Cu substituting for Al at the metastable form of the coincidence interface of Al-terminated θ-CuAl2(001) with Ta-terminated WC-type TaN(0001), lowest-energy site, 1 antisite per 1.08 nm², 3:15 surface-cell coincidence, twist 15°, TaN strain 0.1% and -3.7% | r2SCAN meta-GGA (remark: an idealized interface, with no sites tried inside the TaN; the clean interface may be only metastable) | minimum Cu-Al separation at the Cu antisite 2.48 angstrom | nearest-neighbour Cu-Cu distance of the antisite atom 2.49 angstrom | minimum Cu-Ta separation at the Cu antisite 2.65 angstrom | V_Voronoi of the Cu antisite atom 15.6 Å^3